Simulation summary

When Fe_Ga near the a-Al$_2$O$_3$/a-InGaZnO$_4$ interface (site in the amorphous InGaZnO$_4$ film, 0.4 Å off interface 2, CN = 5 (O)) is calculated with TASK (remark: one site in one model; the glass itself may hold the carrier), the ε(+1/0) − E$_{VBM}$, a-InGaZnO$_4$ is 0.49 eV.